Mo2Ru4AgAl (space group R-3m, rhombohedral), uniaxial [0001] strain of -2.4%
functional: r2SCAN
cell parameter a: 4.367 Å
cell parameter along the c axis: 20.80 Å
crystallographic density D_x: 10.60 g/cm^3
average nearest-neighbor distance: 2.540 Å
shortest Mo–X distance (X in the first shell): 2.549 Å
longest center-to-vertex distance in the Mo coordination polyhedron: 3.086 Å

delafossite YCuO2 (space group R-3m)
functional: HSE06
calculated energy band gap: 4.0 eV
observed: YCuO2 (phase not stated): optical gap 3.5 eV

Cs2AgAs (space group Cmcm, orthorhombic), +3% isotropic strain within the (001) plane
functional: r2SCAN
cell volume per atom: 38 Å^3/atom

In2Te5 (space group I4/m, tetragonal), -1.5% isotropic strain within the (001) plane
functional: HLE16
average ε_∞: 10.27
direction-averaged n(0): 3.205

YRhH6 (space group R-3m, rhombohedral)
functional: PBEsol
θ_D from the mean sound velocity: 519.2 K

ZnSnBr6 (space group R-3, rhombohedral)
functional: PBEsol
CBM effective mass: 0.27 m0

AuCu4Sb (space group F-43m, cubic)
functional: PBEsol
DOS within ~0.2 eV of E_F: 0.232 states/eV per atom

BaMg2AgGe (space group I4mm, tetragonal)
functional: vdW-DF-C09
DOS within ~0.2 eV of E_F: 0.440 states/eV per atom

SrCaPt2Mg (space group Imm2, orthorhombic), same cell size and shape as SrCaPt2Ga
functional: r2SCAN
average nearest-neighbor distance: 2.808 Å
average distance from the Mg site to its 4 nearest neighbors: 2.606 Å

ordered Ge0.5Si0.5 (space group Iba2, orthorhombic)
functional: r2SCAN+rVV10+SOC
cell volume per atom: 19 Å^3/atom

BeCdSi2As4 (space group I-4), -2.25% uniaxial strain along [001]
functional: WC
strain energy per atom: 2.525 meV atom⁻¹
uniaxial normal stress (compression negative): -1.637 GPa

Ir2PtNi (space group I-4m2, tetragonal)
functional: r2SCAN
DOS within ~0.2 eV of E_F: 1.127 states/eV per atom
mean Fermi speed: 3.512 10⁵ m/s